First-principles data

Ag3Mn(IO3)6 in P-1; r2SCAN with spin–orbit coupling; magnetic anisotropy constant K: 0.28 MJ/m³; magnetocrystalline anisotropy energy: 0.74 meV per magnetic atom; spin-only magnetisation: 0.11 T
Cr3CoNa3O8 in No. 166; r2SCAN+U; energy above the hull (EAH): 52 meV atom⁻¹; volumetric mass density: 4.29 g/cc
C26H31N3O6 in No. 1; r2SCAN with spin–orbit coupling; valence-band spin-splitting energy: 0.00 meV; conduction-band spin splitting Δ_c: 0.00 meV
CuCd2P2O8 in No. 2; r2SCAN+U; O 2p PDOS per atom integrated over occupied states: 5.1; centroid of the occupied O 2p PDOS (E_VBM = 0): -3.13 eV
La2B3Br in No. 187; DFT-r2SCAN; volume-normalised absorption cross-section of a small spherical particle in water over 400–700 nm: 18 μm²/μm³; volume-normalised absorption cross-section of a small spherical particle in water over 700–1350 nm: 7.7 μm²/μm³
URb5O5 in No. 12; r2SCAN+U; average net Bader charge per Rb atom: 0.67 e; average net Bader charge per U atom: 2.92 e; average net Bader charge per O atom: -1.26 e
Co3FeB4 in No. 6; DFT-r2SCAN; stiffness coefficient c46: 3.2 GPa
MgC2 in No. 136; DFT-r2SCAN; conduction-band effective mass: 0.44 mₑ
Ba2CeC3O9F in No. 11; r2SCAN+U; bulk modulus B_0: 72 GPa
Tl4KCl5 in No. 71; r2SCAN with spin–orbit coupling; r2SCAN band gap with spin-orbit coupling: 2.69 eV
Y3Sc in Imm2; DFT-r2SCAN; rigidity modulus: 28.6 GPa; modulus of elasticity: 70.3 GPa; Poisson ratio: 0.23; volumetric mass density: 4.11 g/cc; bulk modulus −V(∂P/∂V): 43.1 GPa; universal elastic anisotropy (A_U): 0.07
C14H12Cl2O2 in No. 2; r2SCAN+rVV10; stiffness coefficient c11: 15.6 GPa; stiffness coefficient c12: 13.3 GPa; stiffness coefficient c13: 7.7 GPa; stiffness coefficient c22: 24.4 GPa; stiffness coefficient c23: 10.3 GPa; stiffness coefficient c33: 20.0 GPa